DFT results

monoclinic C5 Hf1 Nb2 Ta2(1 0 0) surface in No. 12, 10.6 Å thick layer by r2SCAN+SOC (remark: doubtful: it includes the strain energy of another functional's geometry) → surface energy 2.40 J/m²
orthorhombic Ni5 Ru1(0 1 0) surface in No. 59, 11.2 Å thick layer by PET-OMat-S (machine-learned potential) → surface energy 2.23 J/m²
tetragonal Al1 Nb2 Ta1(1 1 0) surface in No. 123, 9.5 Å thick layer by optPBE-vdW (remark: doubtful: it includes the strain energy of another functional's geometry) → surface energy 2.17 J/m²
monoclinic Pt5 Rh2(0 0 1) surface in No. 12, 18.2 Å thick layer by DFT-LDA (remark: doubtful: it includes the strain energy of another functional's geometry) → surface energy 2.95 J/m²
MnRuCoSn in F-43m, (110) surface, 4.3 Å film by PBEsol+SOC → surface energy 1.84 J/m²
trigonal Cd2 S1 Se2 Zn1(11-20) surface in No. 156, 8.3 Å thick layer by r2SCAN+D4 → surface energy 0.47 J/m²
triclinic Cd1 Hg2 O6 Se1(1 0 0) surface in No. 2, 11.9 Å thick layer by DFT (PBEsol) → surface energy 0.64 J/m²
monoclinic In3 La2 Te6 Y1(0 1 0) surface in No. 12, 6.7 Å thick layer by BEEF-vdW (remark: doubtful: it includes the strain energy of another functional's geometry) → surface energy 0.54 J/m²